ordered Ta$_{0.5}$Nb$_{0.5}$WAs$_{4}$ [Cm] (under biaxial strain of -1% in the (100) plane) was studied in PET-MAD-S 1.6 (machine-learned potential), where its E(ε) − E(0) equals 2.564 meV per atom and its ⟨σ$_{∥}$⟩ (tension positive) equals -2.332 GPa. Within GFN1-xTB (tight binding), ordered WTiS$_{1.5}$Se$_{2.5}$ [P3m1] (remark: without LO-TO splitting) is found to have a highest-frequency Γ mode without LO–TO splitting of 407 cm-1. Within HSE06, CsLuTi$_{2}$O$_{6}$ [Amm2] is found to have a computed band gap of 4.30 eV. Within PBE0@PBE, scheelite-type HfSiO$_{4}$ [I4$_{1}$/a] is found to have a computed band gap of 7.61 eV. Measurements on HfSiO4 (amorphous) find a band gap of 6.0 eV. TiCo$_{2}$Mn [Fm$\bar{3}$m] was studied in vdW-DF-cx, where its mean atomic volume equals 12.0 A^3/atom. Mg$_{2}$C [Fm$\bar{3}$m] (ε_[001] = -2.4%, uniaxial) was studied in PBE0@PBE, where its computed minimum vertical band gap equals 2.990 eV. Within PET-MAD-S 1.6 (machine-learned potential), Ag$_{2}$I$_{3}$ [R$\bar{3}$c] (remark: without LO-TO splitting) is found to have a highest-frequency Γ mode without LO–TO splitting of 121 cm-1. InBi [Pm$\bar{3}$m] was studied in PBEsol, where its ρ equals 9.522 g cm⁻³, its ⟨d$_{NN}$⟩ equals 3.323 Å, its unit cell dimension a equals 3.837 Å and its shortest distance between bismuth and a neighbouring atom equals 3.323 Å. ZrSnSe$_{4}$ [P2/m] (fixed TiSnSe$_{4}$ cell) was studied in PBEsol, where its DOS near E$_{F}$ (about ±0.2 eV) equals 0.248 states/eV per atom. Within PBE, ZrTi$_{5}$N$_{6}$ [C2/m] is found to have a formation energy per atom of -1.71 eV/atom. Mn$_{2}$ZnS$_{3}$ [Immm] (ε_[001] = +1.5%, uniaxial) was studied in LDA (remark: not the ground state), where its magnetic moment per atom equals 1.40 μB per atom. Within GLLB-SC, ordered Si$_{0.5}$Ge$_{2.5}$N$_{4}$ [Pm] (remark: doubtful) is found to have a hole eff. mass (directional harmonic avg.) of 5.501 m_0. Within PBEsol, rhombohedral BaTiO$_{3}$ is found to have a computed band gap of 2.28 eV. Experiment gives BaTiO3 (perovskite, P4mm) a band gap of 3.3 eV (approximate). Within PBE, a sheet of MnI$_{2}$ (fixed CrI$_{2}$ cell) is found to have an E$_{vac}$ − E$_{VBM}$ of 5.33 eV. Re$_{2}$MoO$_{9}$ [P4/mmm] (under biaxial strain of +3% in the (110) plane) was studied in LDA, where its DOS near E$_{F}$ (about ±0.4 eV) equals 0.178 states/eV per atom, its E(ε) − E(0) equals 30.54 meV per atom and its ⟨σ$_{∥}$⟩ (tension positive) equals 12.09 GPa. Within revPBE, CsSnClI2 [Pmmm] (-1.5% uniaxial strain along [010], other dimensions held) is found to have a hole eff. mass (directional harmonic avg.) of 0.429 m_0, an E(ε) − E(0) of 1.526 meV per atom and a uniaxial normal stress (compression negative) of -0.672 GPa. Al4PAs3 [P-43m] (+2% uniaxial strain along [001]) was studied in PBEsol, where its mean atomic volume equals 22.4 A^3/atom. Within EAM (force field), Fe9PtPd2 [P4/mmm] is found to have a mean atomic volume of 12.4 A^3/atom. Within optB88-vdW, KCo$_{2}$Mg$_{9}$ [P6/mmm] is found to have a mean atomic volume of 23.6 A^3/atom. Ge3Si3N8 [C2] was studied in LDA, where its shortest Si nearest-neighbour distance equals 1.724 Å and its maximum first-shell bond length around silicon equals 1.752 Å. Within PBE, ordered SrClBr$_{0.5}$I$_{0.5}$ [R3m] (+3.6% biaxial (0001) strain at constant perpendicular cell length) is found to have a ⟨d$_{NN}$⟩ of 3.125 Å, a shortest Cl nearest-neighbour distance of 3.013 Å and a maximum first-shell bond length around chlorine of 3.015 Å. V$_{9}$Ag$_{3}$O$_{16}$ [P$\bar{4}$m2] was studied in PBE+U, where its magnetic moment per atom equals 0.57 μB per atom. TiWRu$_{3}$Ni$_{3}$ [Pmm2] (under biaxial strain of +3% in the (100) plane) was studied in PET-OMat-S (machine-learned potential), where its E(ε) − E(0) equals 17.48 meV per atom and its ⟨σ$_{∥}$⟩ (tension positive) equals 6.630 GPa. Within PBEsol, ordered Zr$_{0.5}$Ti$_{0.5}$O$_{2}$ [Pnc2] is found to have a mean atomic volume of 11.2 A^3/atom. Within PBEsol, L12 ZnPt3 [Pm-3m] (remark: doubtful: it includes the strain energy of another functional's geometry) is found to have a formation energy per atom of -0.30 eV/atom. L1₀-ordered AuAg (under biaxial strain of -0.5% in the (100) plane) was studied in revTPSS, where its DOS near E$_{F}$ (about ±0.2 eV) equals 0.247 states/eV per atom and its average v$_{F}$ equals 11.42 10⁵ m/s. LaYNb$_{2}$O$_{8}$ [C2] (under biaxial strain of +1.5% in the (010) plane) was studied in PBEsol, where its computed band gap equals 3.56 eV. Within PBEsol, SnCdTe2 [R-3m] (on the lattice of PbCdTe2) is found to have a ⟨d$_{NN}$⟩ of 3.085 Å and a mean bond length between the Sn site and its 6 nearest neighbours of 3.162 Å. Cu$_{2}$CdO$_{4}$ [R3m] was studied in LDA, where its mean atomic volume equals 10.9 A^3/atom. stannite Cu2CdSiTe4 [I-42m] (at 2 GPa) was studied in SevenNet-0+D3(BJ) (machine-learned potential) (remark: doubtful: it relaxed to a cell whose proportions differ from the given one's by over 8%), where its lowest optical phonon frequency at Γ (imaginary shown as negative) equals 23.72 cm-1. Within PBEsol, ZrSiO$_{4}$ [F$\bar{4}$3m] (under biaxial strain of -0.5% in the (110) plane) is found to have an E(ε) − E(0) of 0.383 meV per atom and a ⟨σ$_{∥}$⟩ (tension positive) of -0.526 GPa. WSSe [Pm] (under biaxial strain of -1.2% in the (001) plane) was studied in PBE+D3(BJ) (remark: doubtful), where its ε$_{s}$ equals 12.5.